Calculated properties

Within PBEsol on r2SCAN geometries, the model's 8 W atoms bonded to ten W and one O in the electrode in a stack of metal-insulator-metal stack (amorphous SiO2, W(110) electrodes, O excess of 1.8 atoms/nm²) (remark: atoms' shifts narrowly missed their lab check; one small model of the interface; the stack has a lower, rebuilt form) is found to have an average initial-state W 4f chemical shift from the mean binding energy in the electrode interior of 0.17 eV, a lowest W 4f binding energy shift without final-state screening, with zero at the mean line in the electrode interior of -0.07 eV and a maximum initial-state contribution to the W 4f binding-energy shift, measured from the mean line inside the electrode of 0.48 eV.